DFT results

c-Si, complex of O in an interstitial position and Li in an interstitial position, q = +1, point group Cs by r2SCAN -> mean bond length d_O–Si from the defect O to its 2 nearest Si atoms (64-atom host supercell, 1×1×1 k-mesh) 1.643 angstrom, bond length r(Li–O) at the defect centre (64-site cell, one-point Brillouin-zone sampling) 1.856 angstrom, total spin magnetic moment 0 Bohr magnetons
4H-SiC (P6₃mc), complex of O in an interstitial position and a substitutional N impurity at the C site, 4H host, defect with charge -1 and Cs point-group symmetry by HSE06 at r2SCAN's lattice (remark: further local modes may be missing) -> ⟨d(O–Si)⟩ over 2 Si neighbors of the defect O 1.681 angstrom, ⟨d(N–Si)⟩ over 2 Si neighbors of the defect N 1.773 angstrom
beta-Si₃N₄, complex of O in an interstitial position and a substitutional O impurity at the N site, q = 0, point group Cs by PBEsol at r2SCAN's lattice -> mean O–Si distance over 2 neighbors of the defect O with the longer nearest-Si distance 1.653 angstrom, shortest O–Si bond length at the defect 1.635 angstrom